Simulation summary

sX-LDA run on TlSbF₆ [C2/m], +0.5% biaxial strain in the (001) plane finished: calculated energy band gap = 4.86 eV